| formula | space group | case | functional | remark | result |
|---|---|---|---|---|---|
| α-quartz silicon dioxide | P3221, #154 | K_i–C_O pair, charge 0, spin 1/2, about C1 symmetry, nucleus: C with 3 Si at 1.82 to 1.84 Å, part of the defect and with the most spin | HSE | - | ¹³C hyperfine tensor eigenvalue with the smallest absolute value -6.12 MHz; intermediate-magnitude principal value of the ¹³C hyperfine tensor -6.34 MHz; ¹³C hyperfine tensor eigenvalue with the largest absolute value 200 MHz; core spin-polarisation contribution to the ¹³C Fermi contact term -78.0 MHz |
| bare monoclinic HfO2(-111) | - | surface Hf atom (bonded to 6 O, and to Cl of the adsorbate; 0.9 Å below the adsorbate-free surface's top heavy atom; one of 3 alike) beside intact adsorbed Si2Cl6, coverage 0.76 per nm² | HSE06 ΔSCF on r2SCAN+rVV10 geometries | its lab check passed, but had no case like this; at best metastable, as a reacted form is lower; less sure for a transition metal in a compound | hafnium 4f7/2 core-electron binding energy shift (ΔCEBE) from the same level in the substrate 0.21 eV |
| InGaZnO4 (amorphous) | - | O atom (bonded to 3 Ga; 3.51 Å from the defect) at an O vacancy holding one H (charge -1; as H on metal; the missing O was bonded to 3 In; nearest metals In at 1.7 Å, In at 1.8 Å, In at 2.2 Å, Zn at 3.1 Å and In at 3.2 Å) | r²SCAN | not checked against measurements; a learned potential made the glass; it may ionize in a larger cell; metals trap two of the electrons, and in HSE06 such forms are almost never as stable as charge +1; without the cell's charged background, about 0.2 eV higher per unit of positive charge; with the core hole its sign may differ | initial-state O 1s core-level shift (CLS) from the mean O binding energy in the defect-free film 0.08 eV; defect-induced initial-state shift in the O 1s binding energy of the same atom 0.03 eV |
| ZnTe | F-43m | interstitial H at the perfect screw dislocation, Burgers vector 1/2⟨110⟩, line along ⟨110⟩, lowest core structure found, one defect per 17.3 Å of line | HSE06 on r2SCAN geometries | the same calculation in r2SCAN missed its lab check in Si | segregation energy to the dislocation with EF at VBM + 0.13 eV, sign chosen so that positive means attraction 0.92 eV; segregation energy to the dislocation with EF at VBM + 1.84 eV, sign chosen so that positive means attraction 1.50 eV |
| GaN(0001) with 75% of the surface Ga atoms terminated by NH2 and 25% by NH3, after adsorption of 1.9 HF/nm² | - | 1.05 nm² cell | r2SCAN+rVV10 | the polar slab has an unscreened field | average Bader charge on added H atoms coordinated to 1 N 0.36 e; d(H-N), mean for added H bonded to 1 N 1.013 Å |
| β-gallium(III) oxide | - | Ta_Ga, charge +1, spin 1/2, on the Ga site with 6 O at a mean 2.00 Å, about Cs symmetry, nucleus: Ga with 4 O at 1.83 to 1.85 Å, 3.34 Å from the atom with the most spin, mean of 2 alike | HSE | sensitive to the k-mesh; rough, as it's sensitive to the k-mesh; the isotropic part lacks core polarization | A_iso(⁶⁹Ga) 57.0 MHz; axial hyperfine coupling constant b of ⁶⁹Ga (with A∥ = a + 2b) 2.06 MHz |
| Ru(chd)(CO)3 adsorbed on Ru(10-15) precovered with 1.2 chd per nm² | - | 1.69 nm² cell, chd: 1,3-cyclohexadiene | rev-vdW-DF2 | this method missed its lab check on clean surfaces; an adsorbed state may be short-lived | adsorption energy, with more negative values meaning stronger binding -3.85 eV |
| amorphous In-Ga-Zn oxide (In:Ga:Zn = 1:1:4) | - | O atom (bonded to 1 Ga and 3 Zn at 1.87 to 2.00 Å), defect-free, quenched sample 5 | LAK on r2SCAN geometries | such values missed their lab check; a learned potential made the glass | ¹⁷O quadrupolar coupling constant C_Q 2.05 MHz |
| Mo-segregated Cu(111)/wz-AlN(000-1) coincidence interface, N-terminated | - | one solute atom per 0.72 nm², matched at 13:9 surface cells, rotated by 13.9°, AlN strained by -2.2% and -2.2% | r²SCAN | not checked against measurements; an idealized interface, with no sites tried inside the AlN; the cell's two interfaces act on each other across the thin layer | segregation energy at the most stable site, relative to a substitutional site in bulk Cu (negative = favorable segregation) -0.96 eV |
| reaction Pt(CH3)2(cod)* → Pt(cyclo[CH2CH2CHCHCH2CHCHCH])(CH3)2* + H* on Pt(111) | - | cod: 1,5-cyclooctadiene | harmonic transition-state theory on rev-vdW-DF2 | this method missed its lab check on barriers; an adsorbate's ring lies on the surface, and has nearly left its metal; it probably has a faster way to split | log10 of the reverse rate constant in s⁻¹ at 300 °C, per site at unit coverages 4.6 |
| Ta-terminated (0001) face of θ-TaN | - | ordered monolayer of the phosphonic acid C10H6F17O3P (R-PO(OH)2 → RPO3H* + ½ H2, R = 1H,1H,2H,2H-perfluorodecyl), 2.69 molecules per nm², 1 per cell | rev-vdW-DF2 | this kind of calculation missed its lab check; a packing that reacted further is lower, so the layer may not last | monolayer thickness d between the uppermost atoms of the uncoated substrate and of the molecules, neglecting H 12.6 Å |
| one additional N atom incorporated in an amorphous Ir45Ta55 matrix | - | mean over cells, at the highest saddle of the easiest endless path | r²SCAN | a learned potential made the glass | nitrogen–host closest-approach distance 1.98 Å; CN of N 4.3 |